Crystal; Space group; Functional; Remark; Result
Li6MoO6 (lithium molybdenum oxide); R-3; PBE; -; bulk modulus 90 GPa
Ni7Al2Si2 (nickel aluminum silicide); P-6m2; revTPSS; -; density of states within about 0.4 eV of the Fermi level 0.524 states/eV per atom
LaScGaN3; I4mm; PET-OMAD-S (machine-learned potential); -; volume 13.3 Å³ per atom
Pd2NI; P42; PET-MAD-S 1.6 (machine-learned potential); without LO-TO splitting; highest zone-center phonon frequency 771 cm⁻¹